crystal  symmetry  case  functional  result
hexagonal Sr₂AgAu₃Al₆  No. 187  -  hybrid DFT (HSE06)  formation energy -0.48 eV per atom
orthorhombic In₆NPSb₄  No. 25  -  hybrid DFT (HSE06)  density of states within about 0.4 eV of the Fermi level 0.057 states/eV per atom
rhombohedral Ti₂Se₃  No. 167  +1% biaxial (0001) strain at constant perpendicular cell length  hybrid DFT (HSE06)  energy relative to the unstrained cell 1.795 meV/atom; mean in-plane stress, positive in tension 1.368 GPa
tetragonal Ta₄WV  No. 123  -  DFT-PBEsol  elastic constant C33 318.6 GPa; elastic constant C44 61.17 GPa; Drude plasma energy (mean over directions) 6.818 eV; Drude plasma energy (in the basal plane) 7.414 eV; Drude plasma energy (along c) 5.432 eV; resistivity times mean free path, ρλ (mean over directions) 5.693 10⁻¹⁶ Ω m²